DFT results

EAM (force field) predicts that body-centered cubic elemental ruthenium has an energy relative to hcp of 216.3 meV/atom.